DFT results

kesterite Ag2ZnSiSe4 (gap: HSE06, wavelength: 248, period: 100, width: 30, height: 150) was studied in an index that was given by hand (remark: with an index that was given by hand), where its wire grid polarizer contrast ratio at 248 nm equals 54.5 dB, its wire grid polarizer transmission (248 nm) equals 41 %, its film refractive index at 248 nm equals 2.77 and its Im(ñ) of the film at 248 nm equals 1.54. half-Heusler HfRhSb (gap: HSE06, wavelength: 248, period: 100, width: 30, height: 150) was studied in Meep, on r2SCAN with the gap of HSE06, where its wire grid polarizer contrast ratio at 248 nm equals 42.2 dB and its wire grid polarizer transmission (248 nm) equals 36 %. Within Meep, on r2SCAN with the gap of HSE06, Cd1 In1 Li1 Te4 Zn1 (No. 82) (gap: HSE06, wavelength: 248, period: 100, width: 30, height: 150) is found to have a wire grid polarizer contrast ratio at 248 nm of 44.7 dB and a wire grid polarizer transmission (248 nm) of 40 %. Within Meep, on r2SCAN+rVV10 with the gap of HSE06, the platinum hafnium sulfide Pt2HfS4 (No. 88) is found to have a wire grid polarizer contrast ratio at 248 nm of 44.9 dB and a wire grid polarizer transmission (248 nm) of 35 %. Within Meep, on r2SCAN, B2 CoAl (Pm-3m) is found to have a wire grid polarizer contrast ratio at 248 nm of 42.0 dB and a wire grid polarizer transmission (248 nm) of 35 %. Within Meep, on r2SCAN+rVV10 with the gap of HSE06, Bi2 O2 S1 (No. 58) is found to have a wire grid polarizer contrast ratio at 248 nm of 39.1 dB and a wire grid polarizer transmission (248 nm) of 42 %. Within Meep, on r2SCAN with the gap of HSE06, Bi3 Nb2 O11 Sr1 Te1 Y1 (No. 4) (gap: HSE06, wavelength: 248, period: 100, width: 30, height: 150) is found to have a wire grid polarizer contrast ratio at 248 nm of 45.9 dB and a wire grid polarizer transmission (248 nm) of 42 %. the gallium aluminum oxide GaAlO2 (No. 166) was studied in Meep, on r2SCAN, where its wire grid polarizer contrast ratio at 248 nm equals 9.2 dB and its wire grid polarizer transmission (248 nm) equals 45 %. Within Meep, on r2SCAN, B4 Ba1 Ir2 Os2 Sr1 (No. 115) is found to have a wire grid polarizer contrast ratio at 248 nm of 60.1 dB and a wire grid polarizer transmission (248 nm) of 41 %. Cl2 H1 P5 Pt5 S5 (No. 9) was studied in Meep, on r2SCAN with the gap of HSE06, where its wire grid polarizer contrast ratio at 248 nm equals 53.1 dB. Within Meep, on PBEsol with the gap of HSE06, delafossite AgRhO2 (No. 166) (gap: HSE06, wavelength: 248, period: 100, width: 30, height: 150) is found to have a wire grid polarizer contrast ratio at 248 nm of 49.1 dB and a wire grid polarizer transmission (248 nm) of 39 %. Within Meep, on r2SCAN+U with the gap of HSE06, Y5Mo2O12 (C2) is found to have a wire grid polarizer contrast ratio at 248 nm of 9.1 dB and a wire grid polarizer transmission (248 nm) of 68 %. the indium aluminum phosphide InAlP2 (No. 122) was studied in Meep, on r2SCAN+rVV10 with the gap of HSE06, where its wire grid polarizer contrast ratio at 248 nm equals 40.6 dB and its wire grid polarizer transmission (248 nm) equals 40 %. Within Meep, on r2SCAN+rVV10 with the gap of HSE06, the platinum thorium selenide Pt2ThSe4 (No. 88) is found to have a wire grid polarizer contrast ratio at 248 nm of 49.9 dB and a wire grid polarizer transmission (248 nm) of 40 %. Within an index that was given by hand, SrMgPF (P4/nmm) (gap: HSE06, wavelength: 248, period: 100, width: 30, height: 150) (remark: a lower bound, with an index that was given by hand) is found to have a wire grid polarizer contrast ratio at 248 nm of 66.1 dB. Within Meep, on r2SCAN, W5Pd4Se (P4/mmm) is found to have a wire grid polarizer contrast ratio at 248 nm of 32.2 dB and a wire grid polarizer transmission (248 nm) of 47 %. Within Meep, on r2SCAN, ZrTa4N6 (P6322) is found to have a wire grid polarizer contrast ratio at 248 nm of 55.7 dB and a wire grid polarizer transmission (248 nm) of 41 %. the magnesium gallium telluride MgGa2Te4 (No. 82) was studied in Meep, on r2SCAN+rVV10 with the gap of HSE06, where its wire grid polarizer contrast ratio at 248 nm equals 43.2 dB and its wire grid polarizer transmission (248 nm) equals 39 %. Within Meep, on r2SCAN with the gap of VASP's r2SCAN, Ba1 Bi3 I1 O4 Se1 (No. 31) (gap: own, wavelength: 248, period: 100, width: 30, height: 150) is found to have a wire grid polarizer contrast ratio at 248 nm of 38.1 dB and a wire grid polarizer transmission (248 nm) of 44 %. the platinum thorium sulfide Pt2ThS4 (No. 88) (gap: HSE06, wavelength: 248, period: 100, width: 30, height: 150) was studied in Meep, on r2SCAN+D4 with the gap of HSE06, where its wire grid polarizer contrast ratio at 248 nm equals 46.7 dB and its wire grid polarizer transmission (248 nm) equals 41 %. the bismuth iridium oxide Bi2Ir2O7 (No. 74) was studied in Meep, on r2SCAN, where its wire grid polarizer contrast ratio at 248 nm equals 40.7 dB and its wire grid polarizer transmission (248 nm) equals 43 %. Within Meep, on r2SCAN with the gap of HSE06, N1 Nb1 O3 Ti1 (No. 14) (gap: HSE06, wavelength: 248, period: 100, width: 30, height: 150) is found to have a wire grid polarizer contrast ratio at 248 nm of 36.4 dB and a wire grid polarizer transmission (248 nm) of 36 %. Within Meep, on r2SCAN+U with the gap of HSE06, delafossite CuCoO2 (No. 166) is found to have a wire grid polarizer contrast ratio at 248 nm of 49.2 dB and a wire grid polarizer transmission (248 nm) of 40 %. Within Meep, on r2SCAN with the gap of HSE06, Ag2 Cu1 Ge4 Li5 Mg4 Te16 (No. 81) is found to have a wire grid polarizer contrast ratio at 248 nm of 62.0 dB and a wire grid polarizer transmission (248 nm) of 41 %. Within Meep, on r2SCAN+D4, the niobium tungsten boride NbW2B3 (No. 63) is found to have a wire grid polarizer contrast ratio at 248 nm of 38.4 dB and a wire grid polarizer transmission (248 nm) of 42 %. the scandium indium molybdenum oxide ScInMoO6 (No. 60) (gap: HSE06, wavelength: 248, period: 100, width: 30, height: 150) was studied in Meep, on r2SCAN with the gap of HSE06, where its wire grid polarizer contrast ratio at 248 nm equals 47.5 dB and its wire grid polarizer transmission (248 nm) equals 42 %. Within Meep, on r2SCAN+U with the gap of HSE06, ZnNiPdO4 (P4122) (gap: HSE06, wavelength: 248, period: 100, width: 30, height: 150) is found to have a wire grid polarizer contrast ratio at 248 nm of 32.0 dB and a wire grid polarizer transmission (248 nm) of 45 %. Within Meep, on r2SCAN with the gap of G0W0@r2SCAN, LiBa2GaP2Se (I-4m2) (gap: G0W0, wavelength: 248, period: 100, width: 30, height: 150) is found to have a wire grid polarizer contrast ratio at 248 nm of 45.2 dB and a wire grid polarizer transmission (248 nm) of 39 %. Within Meep, on r2SCAN+U with the gap of HSE06, the lithium copper oxide LiCuO2 (No. 12) is found to have a wire grid polarizer contrast ratio at 248 nm of 25.2 dB and a wire grid polarizer transmission (248 nm) of 44 %. Within Meep, on r2SCAN with the gap of HSE06, Ag4 Al1 Cd4 Ga3 Se6 Te6 (No. 3) is found to have a wire grid polarizer contrast ratio at 248 nm of 57.4 dB. N4 Si2 W1 (No. 194) was studied in Meep, on r2SCAN with the gap of HSE06, where its wire grid polarizer contrast ratio at 248 nm equals 28.8 dB and its wire grid polarizer transmission (248 nm) equals 45 %. Within Meep, on r2SCAN with the gap of G0W0@r2SCAN, the molybdenum oxide MoO3 (No. 167) (gap: G0W0, wavelength: 248, period: 100, width: 30, height: 150) is found to have a wire grid polarizer contrast ratio at 248 nm of 23.1 dB and a wire grid polarizer transmission (248 nm) of 46 %.